Computed values

formula  space group  case  method  remark  result
SnPtS3Se  Cm  P substituting for Se (next to 3 Sn), 1 in 6  r2SCAN+D3(BJ)-ATM+SOC  doubtful: it includes the strain energy of another functional's geometry  substitution energy 2.1 eV
L12 TaCo3  Pm-3m  Na substituting for Ta, 1 in 8  rev-vdW-DF2  doubtful: it includes the strain energy of another functional's geometry  substitution energy 4.8 eV
Ti2Ge  I4/mmm  (001) surface, 14.3 Å film  DFT (LDA)  -  workfunction 3.9 eV
CuBi₃O₆(110) slab  P2/m  6.3 Å thick film  vdW-DF3-opt2  doubtful: it includes the strain energy of another functional's geometry  surface energy σ 0.5 J m⁻²